Calculated properties

monoclinic As1 Bi2 Ca4 O12 P1 (space group Cm) by DFT-LDA (remark: doubtful: it includes the strain energy of another functional's geometry) -> energy of mixing from Ca2BiAsO6 and Ca2BiPO6 in the Cmc21 structure 1.253 meV/atom